DFT results

Calculations on Ba₂ZrS₂Te₂ (I4/mmm, no. 139) with PBE0-1/3 yield a calculated lowest direct bandgap of 1.705 eV.